First-principles data

Q: What does r2SCAN+rVV10 give for one adsorbed Zr atom on the bare (110) surface of InP (remark: the adatom is metastable, as it's lower once it enters or rearranges the surface; it lies within the top layers, so is no ordinary adatom)?
A: The d(ad–P), shortest, most stable site is 2.52 Å, the adsorption height at the most stable site, measured from the clean surface's topmost atom is -0.09 Å, the atoms-in-molecules (AIM) charge at the lowest-energy site is 1.52 e and the magnitude of the adatom's Hirshfeld magnetic moment (spin only) at the lowest-energy site is 0.00 μB.